First-principles data

Task: estimate the transition-state theory with Eckart tunneling on ωB97M-V//ωB97X-D3(BJ) result for the gas-phase reaction between WOF$_4$ and H$_2$ yielding the addition product WH(OH)F$_4$ (remark: not checked against measurements; may be far slower at low pressure).
Answer: common logarithm of the limiting high-pressure reaction probability per collision at 100 °C -29.6, common logarithm of the limiting high-pressure reaction probability per collision at 200 °C -24.2, common logarithm of the limiting high-pressure reaction probability per collision at 300 °C -20.6 and common logarithm of the limiting high-pressure reaction probability per collision at 400 °C -18.0

Q: What does r2SCAN+rVV10 give for polar orthorhombic (Pca21) HfO2 with W on 6.25% of the cation sites and compensating vacancies on 3.12% of the cation sites (stress-free, one quasi-random Hf29W2O64 cell, single domain, axis 1 the long one and 3 along the polarization as counted from fluorite) (remark: not checked against measurements)?
A: The stiffness matrix element C44 is 89 GPa, the stiffness matrix element C55 is 90 GPa and the stiffness matrix element C66 is 130 GPa.

Task: estimate the HSE result for a substitutional aluminum impurity at the hafnium site (AlHf) in monoclinic HfO$_2$ (charge +1, spin 1, about C1 symmetry, nucleus: O with 3 Hf at 2.05 to 2.15 Å, 4.65 Å from the atom with the most spin) (remark: a lower, rearranged state exists; the sign means little, as η is near 1).
Answer: electric quadrupole interaction constant eQV_zz/h of O-17 -0.79 MHz and quadrupole asymmetry parameter 0.92

Task: estimate the GGA-PBEsol result for rutile-structured TiO$_2$ with Ti-site co-substitution of 1 Al and 1 P per 16-f.u. supercell (most stable configuration found, fully relaxed cell, P1 symmetry, parent rutile axes a ≤ b, monodomain response at 0 K and fixed strain) (remark: the same calculation in r2SCAN+rVV10 missed its lab check; the rutile cell can't hold a distortion that may lower it; the cell is polar, so this may be a frozen ferroelectric's response; undoped rutile TiO2 comes out much too soft).
Answer: mean zero-frequency dielectric permittivity ε(0) 156, a-axis static dielectric constant 121, b-axis static k value 124 and static dielectric constant along c 221

Q: What does r2SCAN on r2SCAN+rVV10 geometries give for a surface Zr atom (bonded to 6 O, and to Cl of the adsorbate; 1.3 Å below the adsorbate-free surface's top heavy atom; one of 4 alike) beside reacted SiHCl3 (split into Cl2HSi (on O and Zr) and Cl (on Zr)) on clean ($\bar{1}$11)-oriented monoclinic ZrO$_2$ surface (0.75 nm⁻² coverage) (remark: other products may be lower)?
A: The Bader charge on Zr in the ground state is 2.63 e, the final-state Bader charge of Zr, including the core-hole charge is 2.66 e and the difference between the highest and lowest initial-state Zr 3d5/2 shifts of like atoms is 0.36 eV.

Task: estimate the r2SCAN+rVV10 result for a surface W atom (bonded to H and 10 W; level with the adsorbate-free surface's top heavy atom) beside reacted SiH3(NiPr2) (split into C6H16NSi (on W) and H (on W)) on W(110) (clean surface) (0.88 nm⁻² coverage) (remark: other products may be lower).
Answer: d(W–H) 1.88 Å, shortest W–W bond 2.68 Å and longest W–W bond length 3.20 Å

Task: estimate the LAK on r2SCAN geometries result for an O atom (bonded to 4 Zn at 1.92 to 2.18 Å) in amorphous gallium zinc oxide with an atomic Ga:Zn ratio of 1:5 (undefected host, quenched structure no. 2) (remark: such values missed their lab check; a learned potential made the glass).
Answer: ¹⁷O QCC (C_Q) -1.76 MHz

Task: estimate the RPBE ΔSCF on r2SCAN+rVV10 geometries result for a Ta atom (bonded to 5 F) of gaseous tantalum pentafluoride (TaF5) (isolated molecule) (remark: its lab check passed, but lacked some of these elements; its calibration, in a metal, may not carry over; less sure for a transition metal in a compound).
Answer: Ta 4f7/2 CEBE (vs. vacuum, calibrated to one measured line) 35.33 eV

Q: What does transition-state theory on ωB97M-V//r2SCAN+rVV10 give for the reaction N-H* + HfCp(NMe2)3 → N-Hf(C5H5)(NMe2)2* + HNMe2 (HfCp(NMe2)3 = (cyclopentadienyl)tris(dimethylamido)hafnium) at a full inhibitor layer of pivalic acid (bound by tBuCOOH + NH2* → C5H9O2* + NH3; 3.4 per nm²) on a-Si$_3$N$_4$ with 4.3 NH$_2$/nm² and 4.3 NH/nm² (lateral cell area 1.16 nm², under 10 Pa of gas) (remark: not checked against measurements; from a constrained structure, not a true saddle; its edge-sharing tetrahedra may be unusually reactive; one patch of a glass that a learned potential made; the final products' energy is unknown; the slab has a lower form; with estimated vibrations)?
A: The base-10 logarithm of the per-site net rate in s⁻¹ at 150 °C, assuming no competing reactions is -114.1, the base-10 logarithm of the per-site net rate in s⁻¹ at 250 °C, assuming no competing reactions is -93.1 and the base-10 logarithm of the per-site net rate in s⁻¹ at 350 °C, assuming no competing reactions is -78.9.

Task: estimate the ωB97M-V//ωB97X-D3(BJ) result for gaseous Ti(MeCp)I3 (name: triiodo(methylcyclopentadienyl)titanium).
Answer: cation relaxation energy (E$_{rearranged}$ − E$_{neutral}$ geometry) -0.34 eV and negative-ion energy change on relaxing from the neutral's geometry -0.46 eV

Q: What does r²SCAN give for an extra Ir atom in fluorosilicate glass (SiOF) with 7% F (charge 0, mean over cells) (remark: the glass is a bond-switching model)?
A: The Q$_{Bader}$(Ir) at the initial minimum of the migration path is -0.14 e, the total magnetization at the starting point of the migration path is 1 Bohr magnetons, the distance between Ir and the closest neighboring atom in the initial configuration for migration is 1.90 Å and the elastic strain energy of the glass network at the start of migration is 6.00 eV.

Task: estimate the a mean-field microkinetic model on RPBE//rev-vdW-DF2 (worse than guessing on published processes) result for thermal ALD of IrAl on Al/Ir-terminated IrAl(110) from IrCl(CO)3, then Al(CH3)2Cl, then H2 (doses: 10 Pa for 2 s then 100 Pa for 10 s then 100 Pa for 10 s, with 5 s purges) (remark: this model missed its lab check; growth from the precursor alone may be false; the model has no sink for the precursor's carbon, so any that stays limits growth; no sign that the precursor is stable; saturation is unsure, as dense layers rebuild the surface; a dose's limit may be the assumed depth at some temperatures).
Answer: upper edge of the ALD window within the scanned range of 50 to 400 °C 325 °C

Q: What does r²SCAN give for a Ga atom (bonded to 4 O; 3.92 Å from the defect) at an O vacancy holding one H (charge +1; as H on metal; the missing O was bonded to 3 In and 1 Ga; nearest metals In at 2.2 Å, In at 2.2 Å, In at 2.3 Å, Ga at 2.4 Å and In at 3.1 Å) in amorphous In-Ga-Zn-O (In:Ga:Zn = 4:1:1) (remark: not checked against measurements; a learned potential made the glass; without the cell's charged background, about 0.2 eV higher per unit of positive charge; with the core hole its sign may differ)?
A: The initial-state Ga 1s core-level shift (CLS) from the mean Ga binding energy in the defect-free film is -0.11 eV and the initial-state contribution to the Ga 1s binding energy shift, referenced to the same atom with no defect present is 0.06 eV.

Q: What does LAK on r2SCAN geometries give for an O atom (bonded to 1 Ga and 3 Zn; 2.97 Å from the defect) at an O vacancy (charge +2; the missing O was bonded to 1 In, 1 Ga and 1 Zn; nearest metals In at 2.3 Å, Zn at 2.4 Å, Ga at 2.7 Å, Zn at 2.9 Å and Zn at 3.5 Å) in underdense amorphous InGaZnO$_4$ of density 4.75 g/cm³ (remark: such values missed their lab check; a learned potential made the glass; includes a lasting rearrangement of the glass)?
A: The ¹⁷O QCC (C_Q) is -1.63 MHz.

Q: What does rev-vdW-DF2 give for Bi on Se's site in free-standing monolayer 1T-PtSe2 (remark: such values missed their lab check)?
A: The E(+/0) - E$_{VBM}$ is 0.00 eV, the E$_{CBM}$ - E(+/0) is 1.30 eV, the defect level ε(+1/0) with respect to the vacuum level is -5.86 eV, the E(0/-) - E$_{VBM}$ is 0.78 eV, the E$_{CBM}$ - E(0/-) is 0.52 eV and the defect level ε(0/-1) with respect to the vacuum level is -5.08 eV.

Task: estimate the PBEsol on HSE06 geometries result for gallium on the nitrogen site (GaN) in hexagonal GaN (charge -1, spin 1/2, about Cs symmetry, nucleus: Ga with 3 N at 1.94 to 1.99 Å and 1 Ga at 2.22 Å, 2.22 Å from the atom with the most spin, mean of 2 alike).
Answer: ⁶⁹Ga nuclear quadrupole coupling eQV_zz/h -16.3 MHz and net unpaired spin inside the atomic Voronoi polyhedron 0.062 electrons